At the vdW-DF level, Sc4HfPd5 [P4/mmm] shows a density of states within about 0.2 eV of the Fermi level of 0.764 states/eV per atom.
According to r2SCAN+rVV10, Ta substituting for Zr in ZrMo2O8 [C2/m] (1 in 4) has a substitution energy of 2.23 eV.
At the GAM level, an As substitutional on Se in MnFe3Se4 [P-42m] (1 in 16) (remark: doubtful: it includes the strain energy of another functional's geometry) shows a substitution energy of 1.24 eV.
At the HSE06 hybrid DFT level, the (010) facet of TiNbMoCo [Imm2] (4.3 Å film) (remark: doubtful: it includes the strain energy of another functional's geometry) shows a surface energy of 2.17 J/m².